DFT results

Formula, Space group, System, Theory, Remark, Result, experiment
RbKBrI, P4/mmm, -, r2SCAN, -, ΔHf -1.94 eV per atom, -
MgHfTiO5, Cmc2_1, -, r2SCAN, doubtful: two programs disagree under PBEsol, absorption index k at 193 nm 0.641, -
CaPdAlSi2(100), I-4m2, 6.1 Å film, HSE06, -, theoretical E_gap 0.00 eV, -
Sr2Pd3InGe4, C222, "Sb substituting for Ge (site 2 of 3), 1 in 12", r2SCAN, -, DOS within ~0.4 eV of EF 0.400 states/eV per atom, -
D019 Co3Pt, P63/mmc, "(0001) surface, 8.2 Å film", HSE06, -, highest spin magnetic moment among all atomic sites 2.281 μB, -
MoZn3, Pm-3m, "Mo_{Zn}×, 32-atom cell, Zn-rich", HSE06, doubtful: it includes the strain energy of another functional's geometry, ΔEf 1.84 eV, -
CeSi(010), Pnma, 3.8 Å film, r²SCAN+SOC, doubtful: it includes the strain energy of another functional's geometry, E_surf 0.89 J/m², -
Ca3InN3, Cmcm, -, PBEsol, -, softest optical mode frequency at q = 0 (negative if unstable) 102.1 1/cm, -
Pd2Cu, I4/mmm, "Ag_{Cu}, 1 in 9", r2SCAN, -, substitution energy E_sub 0.45 eV, -
ordered YTe0.5S0.5, R3m, "P_{Te}, 1 in 13", r²SCAN+SOC, doubtful: it includes the strain energy of another functional's geometry, substitution energy E_sub 0.05 eV, -
Mn2Ni3Si, P6_3/mmc, "In_{Si}, 1 in 6", MACE-MPA-0 (machine-learned potential), -, substitution energy E_sub 2.44 eV, -
La3B4(100), Immm, 4.8 Å film, PBEsol, -, DOS within ~0.2 eV of EF 0.655 states/eV per atom, -
zinc-blende MgSe, F-43m, -, HSE06, -, theoretical largest spacing between adjacent energy levels near the Fermi level 3.604 eV; theoretical highest occupied to lowest unoccupied eigenvalue gap 3.604 eV, "band gap 4.05 eV (zinc blende, 300 K)"
K2CdSnS4(001), I-42m, 13.4 Å film, SevenNet-l3i5 (machine-learned potential), -, E_surf 0.54 J/m², -
CuPtF6, P-31c, "Pt_{i}×, 48-atom cell", r2SCAN, "doubtful: the cells may differ in a second way, such as a distortion that only some of them made, so their differences needn't come from the stated change", DOS within ~0.4 eV of EF 0.252 states/eV per atom, -
Mo3Al8, C2/m, "Ga substituting for Al (site 4 of 4), 1 in 24", HSE06, -, substitution energy E_sub 0.24 eV, -